Zr dopant on the Hf site at the 180° (010) domain wall in orthorhombic Pca2_1 Hf0.5Zr0.5O2 (with the tetragonal pattern kept and the polar layers in register, cations ordered in planes that alternate along c, at +1% biaxial strain across the polar axis, charge 0, defect at (0, 0, 0) of the non-polar parent's cell, one defect per 53 Å² of wall) was studied in LDA on r2SCAN+rVV10 geometries (remark: not checked against measurements), where its binding energy of the defect to the domain wall, positive for attraction equals 0.018 eV and its abs(E_domain 1 − E_domain 2) of the defect equals 0.001 eV.

a missing O atom at the (010) 180° domain wall of ferroelectric orthorhombic HfO2 (space group Pca2₁) (Pbca-type wall with reversed tetragonal displacements and in-register polar layers, defect of charge 0 at fractional coordinates (0.25, 0.75, 0.25) of the nonpolar parent, 3-fold oxygen site, wall area per defect 53 Å²) was studied in LDA on r2SCAN+rVV10 geometries (remark: not checked against measurements), where its binding energy of the defect to the domain wall, positive for attraction equals 0.016 eV and its abs(E_domain 1 − E_domain 2) of the defect equals 0.000 eV.

Within PBEsol on r2SCAN+rVV10 geometries, N dopant on the O site at the 180° (010) domain wall in orthorhombic Pca2_1 Hf0.5Zr0.5O2 (with the tetragonal pattern reversed and the polar layers in register, which is locally Pbca, cations ordered in planes that alternate along c, at +1% biaxial strain across the polar axis, charge -1, defect at (0.25, 0.75, 0.25) of the non-polar parent's cell, 3-fold O site, one defect per 53 Å² of wall) (remark: not checked against measurements; uncorrected for its images' field, which can attract the wall) is found to have a binding energy of the defect to the domain wall, positive for attraction of 0.056 eV and an abs(E_domain 1 − E_domain 2) of the defect of 0.000 eV.

Sc_Al + Sc_Al defect pair at the 180° domain wall parallel to (11-20) in hexagonal wurtzite AlN (inversion boundary with armchair geometry, one defect of charge 0 per 107 Å² of boundary, on sites (0.333, 0.667, 0) and (-0.667, -0.333, 0) of the nonpolar prototype cell) was studied in r2SCAN+rVV10 (remark: not checked against measurements), where its binding energy of the defect to the domain wall, positive for attraction equals 0.030 eV and its abs(E_domain 1 − E_domain 2) of the defect equals 0.000 eV.